First-principles data

formula  symmetry  case  theory  remark  result  experimental value
Co2PtCu12Al  C2/m, monoclinic  neutral Al antisite on the Co site, 32-atom cell, from the pure elements  DFT-PBEsol  -  formation energy -1.53 eV  -
Ba2SrHf2O7  I4/mmm  Ca substituting for Ba, 1 in 4  DFT-HSE06  doubtful: it includes the strain energy of another functional's geometry  substitution energy 0.52 eV  -
(0001) Co2GaGe2 surface  P-3m1, trigonal  14.1 Å film  rMS-RPBEl  doubtful: it includes the strain energy of another functional's geometry  surface energy 1.17 J/m²  -
W6Mo  Fmmm, orthorhombic  -  r2SCAN+SOC  -  volume 15.9 Å³ per atom  -
MgCu2GeSe4  I-42m  -  BEEF-vdW  doubtful: it includes the strain energy of another functional's geometry  formation energy -0.48 eV per atom  -
Ta2MoPd  P4/mmm  V substituting for Mo, 1 in 8  DFT-r2SCAN  -  lattice constant a 3.248 Å; lattice constant c 6.265 Å; mean distance from the doped site to its 8 nearest neighbours 2.720 Å; change in volume per atom -0.410 %  -
WMo2Ge6  Fmmm, orthorhombic  -  r2SCAN-L  -  density of states within about 0.2 eV of the Fermi level 0.201 states/eV per atom  -
Cs2NaFeH6  P-3m1  (11-20) surface, 9.2 Å film  HSEsol  doubtful: this k-mesh is coarse for a metal  electron affinity 1.58 eV  -
Mg3Y2Cu  R-3m, rhombohedral  Y-site Ca, 1 in 8  DFT-r2SCAN  -  density of states within about 0.4 eV of the Fermi level 0.776 states/eV per atom  -
(100) ThCr2Si2-type HoFe2Si2 surface  -  3.9 Å film  DFT-PBEsol  -  mean distance to the nearest neighbour 2.387 Å; shortest distance between two atoms 2.310 Å  -
In5Ga2PSb6  R3m  Sn substituting for In (site 4 of 5), 20% Sn  DFT-r2SCAN  doubtful  net spin moment of the cell 0.102 μB; largest spin moment on one atom 0.030 μB  -
Ta2O5  Cmmm  -  DFT-HSE06  -  theoretical widest gap near the Fermi level 3.681 eV; theoretical gap between filled and empty levels 3.681 eV  Ta2O5 (phase not stated): band gap 3.9 eV